Calculated properties

m-O₂Zr, defect pair of substitutional chlorine on the oxygen site and substitutional gallium on the zirconium site, charge -1, spin 1/2, on the O site with 3 Zr at a mean 2.09 Å, about C1 symmetry, nucleus: Zr with 7 O at 2.05 to 2.30 Å, 3.29 Å from the atom with the most spin by PBEsol on HSE06 geometries (remark: not checked against measurements; this charge is never the stable one) => quadrupole interaction constant eQV_zz/h for zirconium-91 -20.7 MHz